a freestanding (011)-oriented ZrO2 thin film 8 cation layers thick, cut from the ferroelectric orthorhombic Pca2_1 phase (unpassivated film, in-plane lattice biaxially strained by -3%, c is the polar axis) was studied in r2SCAN on r2SCAN+rVV10 geometries (remark: not checked against measurements), where its energy of the corresponding bulk at the same strain with respect to unstrained monoclinic (P21/c) bulk equals 132.6 meV per cation.